Simulation summary

Crystal, Symmetry, Functional, Remark, Mixing enthalpy with respect to Pnma SnTe and Pnma GeTe [meV atom⁻¹]
SnGe3Te4, "Cmc21, orthorhombic", r2SCAN+rVV10, doubtful: it includes the strain energy of another functional's geometry, 20.15